Formula; Space group; System; Theory; Result; experiment
La4Ru4AlGa; C2; -; r²SCAN; D(E) averaged from about 0.2 eV below to about 0.2 eV above EF 0.456 states/eV per atom; -
cubic tantalum(III) nitride; -; -; AM05+SOC; "D(E) averaged from about 0.2 eV below to about 0.2 eV above EF 0.402 states/eV per atom; mean Fermi velocity ⟨vF⟩ 9.453 10⁵ m/s"; -
Pd5CuSn4; P4/mmm, No. 123; -; r²SCAN; D(E) averaged from about 0.2 eV below to about 0.2 eV above EF 0.403 states/eV per atom; -
Cr3Pt7; C2/m, No. 12; -; HSE; "D(E) averaged from about 0.2 eV below to about 0.2 eV above EF 0.605 states/eV per atom; spin polarisation of the electronic states near the Fermi level 41.97 %; max. atomic spin moment ms 3.501 μ_B"; Cr1.2Pt2.8 (alloy, Cu3Au type, Pm-3m): ordered moment 2.56 μB (for Cr, 300 K, assuming equal Cr moment on both sites, neutron diffraction plus magnetization)
CaCoNiGe2; I-4m2; -1% biaxial strain in the (001) plane; LDA; "D(E) averaged from about 0.2 eV below to about 0.2 eV above EF 0.761 states/eV per atom; max. atomic spin moment ms 0.000 μ_B"; -
Ti3Sn; Cmcm; -1.5% biaxial strain in the (001) plane; LDA; D(E) averaged from about 0.2 eV below to about 0.2 eV above EF 0.976 states/eV per atom; -
CoPtNi2; P4/mmm; -; GGA-PBEsol; "D(E) averaged from about 0.2 eV below to about 0.2 eV above EF 1.418 states/eV per atom; spin polarisation of the electronic states near the Fermi level -69.75 %; isotropic shear modulus μ (Hill approximation) 111.5 GPa; modulus of elasticity (Hill average) 289.2 GPa; elastic constant C11 337.1 GPa; elastic constant C12 181.5 GPa"; -
Hf5Cd4Al; P4/mmm, No. 123; +1.5% (001) biaxial strain; HSE; "D(E) averaged from about 0.2 eV below to about 0.2 eV above EF 0.735 states/eV per atom; average in-plane stress (tensile positive) 0.909 GPa"; -